Calculated properties

1. GeAs4Se4 [P-3m1]: r2SCAN+D4 (remark: only rough, in a semimetal) second-largest principal plasma energy ħω_p as a fraction of the largest 1
2. orthorhombic germanium telluride: r2SCAN+rVV10 with the gap of HSE06, with independent particles 248 nm k value of the film 2.45, thin-film refractive index (n) at λ = 248 nm 0.65
3. Sc4GeS2 [Cmcm]: r²SCAN spectral width of the hyperbolic region 0.00 eV, metric chroma (C*) 2, perceptual lightness L* 69.1, a* -1, b* -1, minimum plasma energy over polarizations 1.98 eV
4. FeCa2N2 [C2/m]: r²SCAN G 45 GPa, Young's modulus 114 GPa
5. Ba3SrNb2O9 [P63/m]: HSE theoretical band gap 5.18 eV
6. BaPt5Ge2 [Immm]: r²SCAN ρ 14.21 g/cm³, E_coh 5.40 eV/atom, Fermi-level density of states 0.33 per eV per atom
7. In2HgCu2S5 [Cm], temperature: 300, mass of: Hg, mass: 112.4: Boltzmann equation in r2SCAN, with Hg's mass set to 112.4 (remark: without scattering by electrons) Tr(κph)/3 at T = 300 K from the phonon Boltzmann equation at the r2SCAN level, with one atomic species assigned a different mass 2.05 W/m·K, lattice thermal conductivity along the most conductive direction at 300 K (BTE, r2SCAN, atomic mass of one element changed) 2.62 W/m·K, lattice thermal conductivity along the least conductive direction at 300 K (BTE, r2SCAN, one element's atomic mass modified) 1.70 W/m·K, lattice thermal conductivity anisotropy κ_max/κ_min at 300 K with one element's mass changed (BTE, r2SCAN) 1.54, r2SCAN BTE isotope-pure κph at T = 300 K, averaged over directions, with one element assigned a different mass 2.05 W/m·K, a-axis lattice thermal conductivity κ_lat at 300 K with mass substitution on one element (r2SCAN, phonon BTE) 1.75 W/m·K
8. LaCa4Te5 [I4/mmm]: r2SCAN, from the optical spectrum plasma frequency of the conduction electrons 2.13 eV